According to GLLB-SC, GaAl5P6 (Cm, #8) has a hole mass (harmonic mean over directions) of 0.364 m_e. At the DFT (PBEsol) level, AgAuS (Cmcm, #63) (+1.5% biaxial strain in (001), no Poisson relaxation) shows a hole mass (harmonic mean over directions) of 0.129 m_e. According to TPSS, Pb2ZrSnO6 (I4mm, #107) has a hole mass (harmonic mean over directions) of 0.653 m_e. According to DFT (PBEsol), Ba2YNbO6 (Fm-3m, #225) ([111] axis strained uniaxially by -3%) has a hole mass (harmonic mean over directions) of 1.406 m_e, an energy relative to the unstrained cell of 7.703 meV/atom and a uniaxial stress, positive in tension of -5.588 GPa. At the PBE+D3(BJ) level, Li2CdGeO4 (C2/m, #12) shows a hole mass (harmonic mean over directions) of 1.469 m_e. According to r2SCAN meta-GGA, a two-dimensional crystal of In6Se5S (uniaxial ε = +2% along the shortest lattice translation) (remark: doubtful) has a hole mass (harmonic mean over directions) of 5.010 m_e. At the DFT (PBEsol) level, Cd5ZnS5Se (P2, #3) ([001] axis strained uniaxially by -1.5%) shows a hole mass (harmonic mean over directions) of 0.282 m_e, an energy relative to the unstrained cell of 0.653 meV/atom and a uniaxial stress, positive in tension of -0.517 GPa. At the GLLB-SC level, CaCdHg6S8 (P-42m, #111) (at 2 GPa) shows a hole mass (harmonic mean over directions) of 0.284 m_e.